Calculated properties

Within r²SCANh, tetragonal ScPb₂SbO₆ (space group I4/mmm, tetragonal) is found to have a computed Eg of 3.90 eV.
InAl2N3 (space group Cmc21) (+1.5% uniaxial strain along [001]) was studied in DFT-PBEsol (remark: doubtful), where its directional harmonic mean hole mass ⟨1/mh*⟩⁻¹ equals 0.660 mₑ.
Within SCAN, In2BP2As (space group Imm2) is found to have a directional harmonic mean hole mass ⟨1/mh*⟩⁻¹ of 0.158 mₑ.
Within PBE+D3(BJ), hexagonal InS (space group P6₃/mmc, hexagonal) (started as NiAs type) is found to have an average DOS within approximately ±0.2 eV of the Fermi level of 0.339 states/eV per atom, a Fermi-surface average of vF of 7.186 10⁵ m/s and a structural energy difference relative to the P63/mmc form of 98.54 meV per atom.